Calculated properties

Cu1 Ga1 Hf2 (space group Amm2)
functional: r²SCAN
field gradient Vzz (Cu): 4.83 ×10²¹ V/m²
field gradient's asymmetry (Cu): 0.25
quadrupole coupling size (Cu): 25.7 MHz
highest NQR line (Cu): 13.0 MHz
field gradient Vzz (Ga): 7.68 ×10²¹ V/m²
field gradient's asymmetry (Ga): 0.05

Mg6RhAg2 (space group P-3m1)
functional: r²SCAN
remark: metallic, and in good metals electrons carry most of the heat
bulk over shear modulus: 2.37
longitudinal sound speed: 4.58 km/s
transverse sound speed: 2.38 km/s
mean sound speed: 2.66 km/s
Debye temperature: 301 K
minimum lattice thermal conductivity: 0.75 W/(m K)

Be1 H4 K1 Li1 (space group P2$_1$/m)
functional: r²SCAN shifted to the HSE06 gap
refractive index at 589 nm (at 26° from c): 1.69
refractive index at 589 nm (at 40° from a): 1.70
refractive index at 589 nm (along b): 1.72

Ag3 Al4 Ba2 In1 (space group P$\bar{4}$m2)
functional: r²SCAN
mean Bader basin volume (Ba): 26.9 Å³
mean Bader basin volume (Ag): 29.5 Å³
mean Bader basin volume (In): 28.9 Å³
mean Bader basin volume (Al): 17.9 Å³

Br3 Ca6 N1 P2 (space group C2/m)
functional: HSE06
theoretical band gap: 2.56 eV

Au1 C2 Hf4 In1 (space group P$\bar{6}$m2)
functional: r²SCAN
electrons per atom (filled shells, In 5p): 2.3
band centre from the Fermi level (filled shells, In 5p): -2.64 eV
electrons per atom (filled shells, C 2p): 3.3
band centre from the Fermi level (filled shells, C 2p): -3.59 eV

O8 P2 Sn1 Ti1 (space group P2$_1$/m)
functional: r²SCAN+rVV10 shifted to the HSE06 gap
refractive index at 589 nm (at 38° from a): 1.98
refractive index at 589 nm (at 47° from c): 2.11
refractive index at 589 nm (along b): 2.16

Ge1 Ru5 Ta2 (space group Pbam)
functional: r²SCAN
resistivity times mean free path along worst axis: 30.8 ×10⁻¹⁶ Ω m²

Sb1 Sm1 Te1 (space group P4/nmm)
functional: r²SCAN+rVV10
absorption of a small sphere in water (400 to 700 nm): 14 μm²/μm³
absorption of a small sphere in water (700 to 1350 nm): 7.3 μm²/μm³

Ag1 Au2 Pd1 Sn6 (space group P2$_1$/c)
functional: r²SCAN
resistivity times mean free path along worst axis: 19.8 ×10⁻¹⁶ Ω m²

In1 Ni1 Sb1 (space group F$\bar{4}$3m)
functional: r²SCAN
volume: 20.1 Å³ per atom

C1 S3 Se4 Y8 (space group R$\bar{3}$m)
functional: r²SCAN
band centre from the Fermi level (filled shells, S 3p): -5.64 eV

Ba8H2As4O (space group I4/mmm)
functional: r²SCAN+rVV10
hole mass (in the ab plane): 0.38 m_e
hole mass (along c): 3.1 m_e

Br6 Li1 Na2 Pu1 (space group R3)
functional: r²SCAN+rVV10
formation energy: -1.81 eV per atom

Pt1 S2 Sc6 Se3 (space group C2/m)
functional: r²SCAN
electrons per atom (filled shells, Pt 5d): 9.0
band centre from the Fermi level (filled shells, Pt 5d): -3.95 eV
electrons per atom (filled shells, Sc 3d): 1.9
band centre from the Fermi level (filled shells, Sc 3d): -3.14 eV
electrons per atom (filled shells, Se 4p): 4.8
band centre from the Fermi level (filled shells, Se 4p): -4.79 eV

Al2 As2 Sr1 (space group P2/m)
functional: r²SCAN + spin-orbit coupling
r2SCAN gap with the coupling: 0.78 eV